Simulation summary

We ran r2SCAN+rVV10 on the Nb₂AgSe₄ bilayer (remark: this method failed a lab check: work of separation) and found that its separation work is 0.409 J m⁻².